- rhombohedral TaNaO$_{2}$ (R3m): HSE06 theoretical smallest direct gap 2.642 eV